First-principles data

C3 Ge1 Si4 [No. 215], P_Si, 1/32 substitution by r2SCAN => a-axis length 4.657 Å, average of the 4 shortest interatomic distances from the doping site 1.969 Å, atomic volume change ΔΩ/Ω0 -0.263 %
ordered Hf₀.₅Ti₀.₅Si [No. 11] by PBEsol => shortest interatomic distance 2.409 Å